First-principles data

Task: estimate the r²SCAN+rVV10 result for CsRbUSe3 (#15).
Answer: NN U–Se separation 2.66 Å, NN Rb–Se separation 3.26 Å and NN Cs–Se separation 3.81 Å

Task: estimate the r²SCAN+rVV10 result for Na3Ac2BiS6 (#12).
Answer: average QTAIM charge of Na 0.86 e, average QTAIM charge of Bi 1.36 e, average QTAIM charge of Ac 2.04 e and average QTAIM charge of S -1.34 e

Task: estimate the r2SCAN meta-GGA result for K3LiCu2F9 (P-3m1).
Answer: EFG tensor eigenvalue Vzz for Li -0.075 ×10²¹ V/m², ηQ(Li) 0.27, magnitude of the Li quadrupole coupling constant 0.072 MHz, frequency of the uppermost Li NQR line 0.037 MHz, EFG tensor eigenvalue Vzz for Cu -13.5 ×10²¹ V/m² and ηQ(Cu) 0.02

Task: estimate the r²SCAN+U result for Ca3Mn2O8 (#166).
Answer: enthalpy of formation -2.38 eV/atom